{"compound": "ordered Cd0.6Hg0.4Se", "space_group": "Imm2", "system": "Cl(Se) (site 1 of 3), dopant: Cl, 4%", "method": "HSE06", "computed widest gap near the Fermi level [eV]": 0.758, "computed gap between filled and empty levels [eV]": 0.000}
{"compound": "Cd5S3Se2", "space_group": "Immm", "method": "HSE06", "computed widest gap near the Fermi level [eV]": 0.625, "computed gap between filled and empty levels [eV]": 0.625}